Simulation summary

binary-encounter-Bethe (BEB) theory on G0W0 levels//ωB97X-D3(BJ) run on gaseous ReI4, name: rhenium tetraiodide (remark: not checked against measurements) finished: k_iz (Maxwellian, T_e = 2 eV) = 1.9e-15 m³/s, k_iz (Maxwellian, T_e = 3 eV) = 1.2e-14 m³/s, k_iz (Maxwellian, T_e = 5 eV) = 6.4e-14 m³/s, k_iz (Maxwellian, T_e = 10 eV) = 2.7e-13 m³/s
binary-encounter-Bethe (BEB) theory on G0W0 levels//ωB97X-D3(BJ) run on gaseous AlF3(PMe3), name: trifluoro(trimethylphosphine)aluminium (remark: not checked against measurements) finished: k_iz (Maxwellian, T_e = 2 eV) = 1.4e-16 m³/s, k_iz (Maxwellian, T_e = 3 eV) = 1.7e-15 m³/s, k_iz (Maxwellian, T_e = 5 eV) = 1.5e-14 m³/s, k_iz (Maxwellian, T_e = 10 eV) = 9.8e-14 m³/s
binary-encounter-Bethe (BEB) theory on G0W0 levels//ωB97X-D3(BJ) run on gaseous c-C5F10, name: decafluorocyclopentane (remark: not checked against measurements) finished: k_iz (Maxwellian, T_e = 2 eV) = 3.5e-17 m³/s, k_iz (Maxwellian, T_e = 3 eV) = 6.1e-16 m³/s, k_iz (Maxwellian, T_e = 5 eV) = 7.6e-15 m³/s, k_iz (Maxwellian, T_e = 10 eV) = 6.7e-14 m³/s
binary-encounter-Bethe (BEB) theory on G0W0 levels//ωB97X-D3(BJ) run on gaseous Hf(NMe2)3(NSi2H6), name: tris(dimethylamido)(disilylamido)hafnium (remark: not checked against measurements) finished: k_iz (Maxwellian, T_e = 2 eV) = 1.5e-15 m³/s, k_iz (Maxwellian, T_e = 3 eV) = 1.1e-14 m³/s, k_iz (Maxwellian, T_e = 5 eV) = 6.3e-14 m³/s, k_iz (Maxwellian, T_e = 10 eV) = 3.1e-13 m³/s
binary-encounter-Bethe (BEB) theory on G0W0 levels//ωB97X-D3(BJ) run on gaseous Ir(Me-amd)(cod), name: (1,5-cyclooctadiene)(N,N'-dimethylacetamidinato)iridium (remark: not checked against measurements) finished: k_iz (Maxwellian, T_e = 2 eV) = 3.2e-15 m³/s, k_iz (Maxwellian, T_e = 3 eV) = 1.7e-14 m³/s, k_iz (Maxwellian, T_e = 5 eV) = 8.7e-14 m³/s, k_iz (Maxwellian, T_e = 10 eV) = 3.8e-13 m³/s
binary-encounter-Bethe (BEB) theory on G0W0 levels//ωB97X-D3(BJ) run on gaseous HfCp2Br2, name: dibromobis(cyclopentadienyl)hafnium (remark: not checked against measurements) finished: k_iz (Maxwellian, T_e = 2 eV) = 1.6e-15 m³/s, k_iz (Maxwellian, T_e = 3 eV) = 1.1e-14 m³/s, k_iz (Maxwellian, T_e = 5 eV) = 6.4e-14 m³/s, k_iz (Maxwellian, T_e = 10 eV) = 2.9e-13 m³/s